Formula & Case & Method & Remark & Result \\
\hline
a-InGaZnO$_4$ & O atom (bonded to 1 In, 1 Ga and 2 Zn; 2.94 Å from the defect) at an O vacancy holding one H (charge +1; as H on metal; the missing O was bonded to 1 Ga and 2 Zn; nearest metals Zn at 1.8 Å, Zn at 2.6 Å, Ga at 3.5 Å, Zn at 3.6 Å and Zn at 3.6 Å) & LAK on r2SCAN geometries & such values missed their lab check; a learned potential made the glass; includes a lasting rearrangement of the glass & ¹⁷O QCC (C_Q) -2.04 MHz \\
amorphous InGaZnO_x (In/Ga/Zn molar ratio 3/1/2) & O atom (bonded to 2 In and 2 Zn; 2.69 Å from the defect) at an O vacancy holding one H (charge -1; as H on metal; the missing O was bonded to 3 In and 1 Zn; nearest metals Zn at 1.7 Å, In at 2.1 Å, In at 2.4 Å, In at 2.5 Å and In at 3.5 Å) & LAK on r2SCAN geometries & such values missed their lab check; a learned potential made the glass; it may ionize in a larger cell; metals trap two of the electrons, and in HSE06 such forms are almost never as stable as charge +1 & ¹⁷O QCC (C_Q) 4.08 MHz \\
a-InZnO (In:Zn = 1:2) & O atom (bonded to 1 In and 3 Zn at 1.93 to 2.22 Å), melt-quench model no. 1, without defects & r²SCAN & such values missed their lab check; a learned potential made the glass & ¹⁷O QCC (C_Q) 2.00 MHz; EFG tensor asymmetry 0.60 \\
a-GaZnO (Ga:Zn = 5:1) & O atom (bonded to 2 Ga and 1 Zn at 1.83 to 1.96 Å), melt-quench model no. 1, without defects & LAK on r2SCAN geometries & such values missed their lab check; a learned potential made the glass & ¹⁷O QCC (C_Q) 4.53 MHz \\